Simulation summary

Calculations on C$_{N}$–C$_{N}$ in AlN (aluminum nitride) (defect charge of 0) with DFT (r2SCAN) (remark: such values missed their lab check) yield an initial-state N 1s binding-energy shift from the perfect crystal (mean over 2 atoms 2.8 Å from the defect's centre) of -0.27 eV, an initial-state N 1s binding-energy shift from the perfect crystal (mean over 2 atoms 2.9 Å from the defect's centre) of -0.08 eV, an initial-state N 1s binding-energy shift from the perfect crystal (mean over 2 atoms 3.5 Å from the defect's centre) of -0.09 eV, an initial-state N 1s binding-energy shift from the perfect crystal (one atom 3.8 Å from the defect's centre) of -0.11 eV and an initial-state N 1s binding-energy shift from the perfect crystal (one atom 4.4 Å from the defect's centre) of 0.24 eV.

With HSE06 on r2SCAN geometries, we obtain for a Ga atom (neighbours O at 1.82, 1.85, 1.85 and 1.92 Å; nearest metal In at 3.01 Å; 4.56 Å from the defect) at an O vacancy with one H 2.4 Å away (charge 0; as H on metal; the missing O was bonded to 2 In, 1 Ga and 1 Zn; the metals nearest to the vacant site are In at 2.0 Å, In at 2.1 Å, Ga at 2.2 Å, Zn at 2.5 Å and Zn at 3.6 Å) in a-InGaZnO (In:Ga:Zn = 1:3:2) (remark: a learned potential made the glass; this form is never the stable one in HSE06) a net s spin on the atom (in its PAW sphere) of 0.006 electrons, a net p spin on the atom (in its PAW sphere) of 0.008 electrons and a net d spin on the atom (in its PAW sphere) of 0.001 electrons.

Calculations on the saddle point for the gas-phase IrH(PF$_3$)$_4$ + H → Ir(PF$_3$)$_4$ + H$_2$ abstraction reaction (doublet PES) with ωB97X-D3(BJ) yield a Ir-H distance (breaking bond) of 1.66 Å, a Ir-H Mayer bond order (breaking bond) of 0.66, a H-H distance (forming bond) of 1.52 Å and a H-H Mayer bond order (forming bond) of 0.06.

Calculations on Si–C bond cleavage in the low-k organosilicate cluster model Si(OSiH$_3$)(OH)$_2$–CH$_3$ by F⁻ with NH$_4$⁺ in aqueous solution (extra explicit H2O: 3, etchant: 1 mol/L, preassociated, mechanism: associative) with ωB97M-V/C-PCM//B3LYP-D4 (remark: this method missed its lab check; the change with temperature is unreliable) yield a log10 of the Eyring rate per bond in s⁻¹ (80 °C, 1 mol/L of preassociated etchant) of -12.9.

Calculations on Sn$_{Si}$–Cu$_{i}$ in Si (silicon) (charge 0, spin 1/2, about C2v symmetry, nucleus: Si with 4 Si at 2.36 to 2.39 Å and 1 Cu at 2.44 Å, 2.44 Å from the atom with the most spin, mean of 2 alike) with hybrid DFT (HSE06) (remark: probably depends on the cell's size) yield a net spin on the atom (in its Voronoi cell) of 0.018 electrons, a net s spin on the atom (in its PAW sphere) of 0.003 electrons, a net p spin on the atom (in its PAW sphere) of -0.001 electrons and a net d spin on the atom (in its PAW sphere) of 0.005 electrons.

With DFT (r2SCAN), we obtain for AlP (F-43m) with C on 1.56% of the Al sites (3.8×10²⁰ cm⁻³) (periodic array of neutral dopants, at the undoped r2SCAN lattice, no spin-orbit coupling) (remark: not checked against measurements) a shift of the valence band edge on doping (aligned at the host's cores) of 0.017 eV, a spectral weight kept by the valence band edge of 98 %, a share of the valence band edge on C of 0.2 %, a spin splitting of the valence band edge (minority minus majority) of 0.006 eV, a shift of the conduction band edge on doping (aligned at the host's cores) of -0.001 eV and a spectral weight kept by the conduction band edge of 96 %.

With DFT (PBEsol), we obtain for the band of the symmetric N-C stretch of CH3 bonded to N (one mode per cell) at the reacting site after the step SiMe3(NMe2) → SiMe3* + NMe2* on Mo(110) with a (2×1) half-layer of O in threefold hollows (lateral cell size 1.1 nm²) (remark: such values missed their lab check in r2SCAN+rVV10; the product may have lower forms) a harmonic wavenumber of 920 cm-1.

Calculations on La–Y co-doped polar o-phase Hf$_{0.5}$Zr$_{0.5}$O$_2$ (Pca2_1) with La on 6.25% and Y on 6.25% of cation sites, compensated by vacancies on 3.12% of O sites (no applied stress, random alloy modelled by one Hf$_{14}$Zr$_{14}$La$_2$Y$_2$O$_{62}$ SQS, single-domain, axis convention: 1 the longest axis, 3 parallel to P on the fluorite-referenced branch) with r2SCAN+rVV10 (remark: not checked against measurements) yield a piezoelectric constant d33 of -1.8 pm/V, a piezoelectric constant d31 of 0.0 pm/V, a piezoelectric constant d32 of -2.2 pm/V, a piezoelectric constant d15 of 2.0 pm/V, a piezoelectric constant d24 of 9.4 pm/V and a piezoelectric constant d33,f of a clamped film (along c) of -2.63 pm/V.

With one-shot HSE06 on r2SCAN+rVV10 orbitals and geometries, we obtain for a free-standing fluorite (Fm-3m) CeO$_2$(111) slab with 5 cation layers (under +2% biaxial strain, clean surfaces) (remark: not checked against measurements; one-shot gaps come out too wide in this compound; the k-mesh can miss a band edge) an electron affinity (from the bulk band edge, mean of both faces) of 2.68 eV.

Calculations on the fourth transition state in the aqueous oxidation of the Ge-S bond of GeH2(OH)-SGeH3 (a cluster model of GeS2) by H2O2 (3 further explicit waters, etchant at 1 mol/L, multistep oxidation; at this point: Ge-S breaks and H transfer) with B3LYP-D4/C-PCM yield a Ge-S distance (bond to the leaving group) of 2.810 Å and a magnitude of the imaginary frequency of 833 cm-1.

Calculations on one triplet O2 molecule in amorphous GeSe2 (at one cell's lowest site, centred 3.39 Å from the nearest atom of the undisturbed glass, closest contact O to Se 3.38 Å) with rev-vdW-DF2 on r2SCAN+rVV10 geometries (remark: not checked against measurements; a learned potential made the glass; the search can miss sites where the gas takes an electron or reacts) yield a solution energy (from the free gas, negative if bound) of -0.23 eV.

Calculations on B substituting for Si at the coincidence interface of Pnma NiSi(010) with Ta-terminated WC-type TaN(0001) (one solute atom per 1.42 nm², matched at 5:19 surface cells, rotated by 7.4°, TaN strained by 3.5% and -3%) with DFT (PBEsol) (remark: not checked against measurements; an idealized interface, with no sites tried inside the TaN; the solute relaxes over 1 Å off that site) yield a segregation energy from a substitutional site in bulk NiSi (negative if bound) (most stable site) of -0.66 eV.

With DFT (r2SCAN), we obtain for an O atom (bonded to 2 In and 2 Zn; 3.12 Å from the defect) at interstitial H (charge -1; as a hydroxyl; nearest metals Zn at 2.4 Å, Zn at 2.5 Å, In at 2.7 Å, In at 2.9 Å and In at 3.0 Å) in a-InGaZnO (In:Ga:Zn = 2:1:2) (remark: not checked against measurements; a learned potential made the glass; it may ionize in a larger cell; metals trap two of the electrons, and in HSE06 such forms are almost never as stable as charge +1; includes a lasting rearrangement of the glass; without the cell's charged background, about 0.2 eV higher per unit of positive charge; with the core hole its sign may differ) an initial-state O 1s binding-energy shift (relative to its element's mean in the defect-free film) of -0.19 eV and an initial-state O 1s binding-energy shift (relative to the same atom without the defect) of 0.19 eV.

With TASK, we obtain for Sn on Ga's site with added H near the interface of amorphous HfO2 on amorphous InGaZnO4 (1.2 Å into the amorphous InGaZnO4 from interface 1) (remark: one site in one model; one charge is only metastable; includes a wider rearrangement of the stack; an unsure charge correction; the same calculation in HSE06 missed its lab check) a transition level above valence band of amorphous InGaZnO4 (+2/+1) of 3.57 eV.

With DFT (r2SCAN), we obtain for a Ga atom (with a share of the trapped electrons; neighbours O at 1.85, 1.88 and 1.89 Å; nearest metal Zn at 2.45 Å; 4.6 Å from the defect) at interstitial H (charge -1; as a hydroxyl; nearest metals Zn at 2.6 Å, Zn at 2.7 Å, In at 3.0 Å, Ga at 3.5 Å and In at 3.8 Å) in low-density a-InGaZnO$_4$ (ρ = 4.75 g/cm³) (remark: such values missed their lab check; a learned potential made the glass; the structure isn't a minimum in HSE06; metals trap two of the electrons, and in HSE06 such forms are almost never as stable as charge +1; includes a lasting rearrangement of the glass) a quadrupole coupling C_Q of ⁷¹Ga of -16.1 MHz and a field-gradient asymmetry η of 0.34.

With HSE06 ΔSCF on r2SCAN+rVV10 geometries, we obtain for an O atom (bonded to S, and to Hf of the surface) of intact adsorbed SOCl2 on amorphous HfO2 with 6.7 OH per nm² (coverage 0.84 per nm²) (remark: its lab check passed, but had no case like this; one small patch, and a learned potential made the glass; at best metastable, as a reacted form is lower) a core-level O 1s binding energy (from the vacuum level of the adsorbate-free surface, calibrated to one measured line) of 537.56 eV and a core-level O 1s binding-energy shift (relative to the substrate's own line) of 3.21 eV.

Calculations on zinc blende AlN co-doped with 8.33% Sr and 8.33% Hf on the cation sites (fully relaxed Al$_{40}$Sr$_4$Hf$_4$N$_{48}$ supercell, one special quasi-random structure) with DFT (r2SCAN) (remark: not checked against measurements) yield an energy relative to the wurtzite phase of 51.8 meV per formula unit.

Calculations on interstitial O in cubic Y2O3 (space group Ia-3) (net spin 1 μB at charge +1 and 0 μB at charge 0) with HISS yield a mass-weighted displacement ΔQ between the charge states (+1/0) of 3.90 amu^½ Å and a largest displacement of an atom between the charge states (+1/0) of 0.48 Å.

Calculations on the C-H pair (interstitial C and interstitial H) in Rh (space group Fm-3m) (108-site supercell, 3.98 Å apart, sharing 1 host neighbour, C beside 6 Rh, H beside 6 Rh) with RPBE on rescaled r2SCAN geometries (remark: not checked against measurements) yield a binding energy (positive if they attract) of -0.039 eV.

Calculations on an O atom (neighbours Ga at 1.83 Å (which has 4 O), Zn at 1.87 Å (4 O), Zn at 1.91 Å (4 O)) in a-GaZnO (Ga:Zn = 1:1) (pristine structure from quench run 3, 1 eV line broadening, absolute energy scale set by the measured peak of ZnO) with r2SCAN with half a core hole (remark: not checked against measurements; a learned potential made the glass) yield a peak cross-section of the O K-edge absorption (1st of 3 peaks) of 1.27 Mb, a peak cross-section of the O K-edge absorption (2nd of 3 peaks) of 0.83 Mb and a peak cross-section of the O K-edge absorption (3rd of 3 peaks) of 0.47 Mb.

Calculations on the Fe$_{Li}$ defect in rhombohedral lithium niobate (space group R3c, No. 161) with hybrid DFT (HSE06) (remark: a charge may not be stable; a further charge may be stable; this method missed its lab check) yield a lowest stable charge of -1 e.

With DFT (r2SCAN), we obtain for the K$_{Al}$ defect in YAG (YAG) (space group Ia$\bar{3}$d, No. 230) (at the 16a Wyckoff position with 6 O nearest neighbours, average distance 1.92 Å) (remark: a lower state may be missing) a unpaired electrons (charge -1) of 1 and a unpaired electrons (charge -2) of 0.0.

With rev-vdW-DF2, we obtain for an ordered monolayer of the carboxylic acid C5H10O2 (R-COOH → RCOO* + H*, R = butyl, H* on a surface anion) on ZrO$_2$(001) (monoclinic, clean surface) (3.73 molecules/nm², 1 per cell) (remark: not checked against measurements; the surface may rebuild to a lower form; includes a rearrangement of the surface) a reaction energy per molecule (from the uncoated surface and the gas, negative if favourable) of -2.47 eV and a reaction energy per area (from the uncoated surface and the gas, negative if favourable) of -9.2 eV/nm².

With HSE06 on r2SCAN geometries, we obtain for a 3C-SiC crystal (F-43m) with 3.0×10²¹ beryllium atoms per cubic centimeter incorporated on 6.25% of its silicon sites (ordered neutral dopants, r2SCAN lattice parameters of the pristine host, site symmetry -43m, spin-orbit coupling neglected) (remark: not checked against measurements; another form is close in energy, and other methods may prefer it; its carriers are neither clearly free nor bound; the valence band edge is ill-defined) a computed mean energy of the second-lowest minority-spin impurity band in the gap (above the valence band edge) of 0.54 eV, a computed bottom of the second-lowest minority-spin impurity band in the gap (above the valence band edge) of 0.17 eV, a computed top of the second-lowest minority-spin impurity band in the gap (above the valence band edge) of 0.83 eV, a filling of the second-lowest minority-spin impurity band in the gap of 15 %, a share on Be of the second-lowest minority-spin impurity band in the gap of 9 % and a share on Be's neighbors of the second-lowest minority-spin impurity band in the gap of 42 %.